DFT results

* rhodium gallium germanide Rh2GaGe [Fm-3m], constrained to the Co2GaGe lattice: PET-OMat-S (machine-learned potential) (remark: without LO-TO splitting) highest Γ-point phonon frequency 257 cm^-1